PBEsol, with the gap widened to HSE06's run on As4S8Si (I-4), carriers: holes finished: ion-clamped dielectric constant (Eg increased to the HSE06 value) = 5.1, total (electronic + ionic) dielectric constant with the gap shifted to that of HSE06 = 8.0
r²SCAN+rVV10 run on Sr3MgO (Pm-3m) finished: smallest principal value of ħω_p = 3.08 eV, second-largest principal plasma energy ħω_p as a fraction of the largest = 1, solar absorptivity of a planar surface = 53 %, daylight transmittance at a film thickness of 10 nm = 48 %, negative of the ratio of the real to the imaginary part of the permittivity at 633 nm = 0.00, reflectance R at λ = 633 nm = 37 %